Compound & Case & Method & Intrinsic atomic orbital charge on Ba [e] & Mean intrinsic atomic orbital charge per hydroxide ligand [e] & Mean intrinsic atomic orbital charge per water ligand [e] & Intrinsic atomic orbital charge on the most positive H [e] \\
\hline
[Ba(OH)$_2$(H$_2$O)$_6$](aq) & distorted square antiprismatic, singlet & ωB97M-V/SMD//B3LYP-D4 with no outer waters & 1.85 & -0.72 & -0.07 & 0.425 \\